KNSr (P42/mmc); PET-MAD-S 1.6 (machine-learned potential) (remark: doubtful: the cell is unstable against strain in DFT); elastic stiffness coefficient c11 87.60 GPa; elastic stiffness coefficient c12 41.02 GPa; elastic stiffness coefficient c13 0.34 GPa; elastic stiffness coefficient c33 52.14 GPa; elastic stiffness coefficient c44 -38.84 GPa